| Crystal | Symmetry | Method | Average net Bader charge per Cs atom [e] | Average net Bader charge per Au atom [e] | Average net Bader charge per Br atom [e] | Average net Bader charge per Cl atom [e] |
|---|---|---|---|---|---|---|
| CsAuBr2Cl6 | P1, no. 1 | r²SCAN+rVV10 | 0.89 | 0.83 | 0.15 | -0.34 |